[r²SCAN] amorphous InGaZnO4 with a low mass density of 5.53 g cm⁻³, In atom (bonded to 4 O; to 5 O without the defect; 2.80 Å from the defect) at an O vacancy (charge +2; the missing O was bonded to 3 In and 1 Zn; nearest metals In at 2.2 Å, In at 2.4 Å, In at 2.8 Å, In at 3.3 Å and Zn at 3.5 Å) (remark: such values missed their lab check, which had only other elements; a learned potential made the glass; includes a lasting rearrangement of the glass): ¹¹⁵In quadrupolar coupling constant C_Q = -312 MHz, EFG asymmetry parameter η = 0.57